Simulation summary

At the r²SCAN+rVV10 level, O4Sn2Ti [No. 164] shows a formation enthalpy of -1.88 eV/atom.
At the AM05 level, In4As2PSb [I-4] shows a V/N of 29.2 Å^3/atom.
According to DSH, Br2CaCd [No. 166] has a calculated band-gap energy of 2.88 eV.
At the rSCAN level, Ga2LaNiRh [No. 119] (in the unit cell of SrRhNiGa2) shows a DOS within ~0.2 eV of EF of 0.642 states/eV per atom.